formula	symmetry	system	theory	e²qQ/h of ²⁷Al [MHz]	integrated spin magnetization in the atom's Voronoi volume [electrons]
wurtzite AlN	-	Ca(Al)-Li(Al) complex, charge -2, spin 1/2, about Cs symmetry, nucleus: Al with 4 N at 1.88 to 1.91 Å, 3.21 Å from the atom with the most spin	PBEsol on HSE06 geometries	2.40	-0.001
alpha-Al2O3	R-3c	Mg on Al's site next to Si on Al's site, charge +1, spin 1/2, about C1 symmetry, nucleus: Al with 6 O at 1.85 to 1.95 Å, 1.94 Å from the atom with the most spin	DD-PBE0 on HSE06 geometries	4.58	-0.005